{"compound": "an O vacancy with added 2 H near the interface of amorphous Al2O3 on amorphous InGaZnO4", "system": "6.6 Å into the amorphous InGaZnO4 from interface 2", "method": "r²SCAN", "remark": "one site in one model; a metastable level in HSE06; the glass itself may hold the carrier; the passivant doesn't stay bonded at the defect; includes a wider rearrangement of the stack; the same calculation in HSE06 missed its lab check", "thermodynamic charge-state transition energy (+3/+2) measured from the valence band top of amorphous InGaZnO4 [eV]": 0.68}
{"compound": "wurtzite AlN with Nd on 16.7% of the cation sites", "system": "stress-free, one quasi-random Al40Nd8N48 cell", "method": "r²SCAN", "remark": "the same calculation in r2SCAN+rVV10 missed its lab check", "basal-plane high-frequency permittivity ε∞,11, 3 ∥ c": 5.00, "electronic dielectric constant along [0001]": 5.10}
{"compound": "(2×1) Si(100) with Cl on every dimer atom, one each", "system": "etch step (*Si)SiCl3 + Cl(g) → *Si• + SiCl4(g) (Cl• breaking the last Si-Si back bond; once the site has reacted with 2 Cl2), 1.18 nm² supercell", "method": "HSE06-D3(BJ)//r²SCAN+rVV10 with a ωB97M-V cluster correction", "remark": "r2SCAN+rVV10 missed its lab check on barriers; includes the strain of a crowded layer; semilocal DFT tends to lower or remove radicals' barriers", "activation barrier relative to the adsorbed state [eV]": 0.63}
{"compound": "gas-phase dissociative ionization e⁻ + MoCp(OMe) → MoCp⁺ + OCH3 + 2 e⁻", "method": "B2GP-PLYP-D3(BJ)//ωB97X-D3(BJ)", "remark": "not checked against measurements", "thermochemical threshold at 0 K [eV]": 10.76}
{"compound": "isolated slab with 5 metal-atom layers built from bulk P42/nmc Hf0.5Zr0.5O2 in the (101) orientation", "system": "Miller indices referred to a 3.6 × 3.6 × 5.2 Å cell, alternating Hf and Zr planes, 2 H2O adsorbed per 45 Å² cell on each surface", "method": "r²SCAN+rVV10", "remark": "not checked against measurements; it may have no barrier to the lower form; sensitive to the arrangement of H; only metastable", "size of the vacuum-level shift from one face to the other [eV]": 0.42, "change in ionization potential relative to the bare film (from the bulk VBM, averaged over both surfaces) [eV]": -0.56}
{"compound": "hexagonal Hf", "space_group": "P63/mmc", "system": "Te substituting for Hf at the I2 intrinsic stacking fault on (0001)", "method": "r²SCAN", "remark": "this method missed its lab check", "Δγ per 1% of sites (dilute random solution estimate) [mJ/m²]": -35.5}
{"compound": "Ga2O3 in the amorphous phase", "system": "Ga atom (bonded to 4 O; 2.65 Å from the defect) at interstitial H (charge +1; as a hydroxyl; nearest metals Ga at 2.4 Å, Ga at 2.5 Å, Ga at 2.6 Å, Ga at 2.6 Å and Ga at 2.7 Å)", "method": "r²SCAN", "remark": "not checked against measurements; a learned potential made the glass; without the cell's charged background, about 0.2 eV higher per unit of positive charge; with the core hole its sign may differ", "Ga 1s binding energy shift without final-state effects, relative to the Ga average in the defect-free film [eV]": 0.68, "initial-state ΔBE(Ga 1s) vs. the same atom without the defect [eV]": 0.21}
{"compound": "antipolar orthorhombic (Pbca) ZrO2 with uncompensated vacancies on 4.69% of the O sites", "system": "stress-free, Zr32O61 cell", "method": "r²SCAN", "remark": "not checked against measurements", "theoretical band gap (counting any defect levels) [eV]": 1.28}
{"compound": "a-GaZnO (Ga:Zn = 2:1)", "system": "H atom (neighbours Ga at 1.57 Å (which has 3 O); nearest O at 2.66 and 2.73 Å) at an O vacancy holding one H (charge +1; as H on metal; the missing O was bonded to 2 Ga and 2 Zn; nearest metals Ga at 1.8 Å, Zn at 2.1 Å, Ga at 2.4 Å, Zn at 2.6 Å and Ga at 3.4 Å)", "method": "LAK on r²SCAN geometries", "remark": "such values missed their lab check, which had only other elements; a learned potential made the glass", "²H NMR quadrupolar coupling parameter C_Q [MHz]": 0.080, "EFG tensor asymmetry": 0.05}
{"compound": "5-layer stack of WS2 in AbA BcB CaC BcB CaC stacking", "system": "site letters run upward through the stack, cations lowercase and anions uppercase", "method": "r²SCAN+rVV10", "interlayer distance between the facing atomic planes of layers 1 and 2 from the bottom [angstrom]": 3.130, "interlayer distance between the facing atomic planes of layers 2 and 3 from the bottom [angstrom]": 3.120, "interlayer distance between the facing atomic planes of layers 3 and 4 from the bottom [angstrom]": 3.120, "interlayer distance between the facing atomic planes of layers 4 and 5 from the bottom [angstrom]": 3.130}
{"compound": "Ta on Zr's site beside an adatom of H in free-standing monolayer 1T-ZrS2", "method": "rev-vdW-DF2", "remark": "not checked against measurements", "pairing energy (neutral pair from neutral constituents, positive = bound) [eV]": -0.03}
{"compound": "substitutional N at the O site in a-InGaZnO with In:Ga:Zn = 2:1:3", "system": "where the host O had one 1.89 Å bond to Ga and two bonds to In of 2.09 and 2.19 Å", "method": "HISS", "remark": "a learned potential made the glass; not checked against measurements, and a related check on crystals missed; a single hole may be bound too weakly; one site in one model; may include the glass's own relaxation", "effective Hubbard correlation energy U of the defect [eV]": 0.45}